At the DFT (r2SCAN) level, CaCo2AsP (I4mm) shows a n(Co 3d) per atom summed over filled states of 8.0, a band center ε_3d − E_F of occupied Co states of -2.11 eV, a n(As 4s) per atom summed over filled states of 1.7, a band center ε_4s − E_F of occupied As states of -12.19 eV, a n(As 4p) per atom summed over filled states of 4.0 and a band center ε_4p − E_F of occupied As states of -4.48 eV.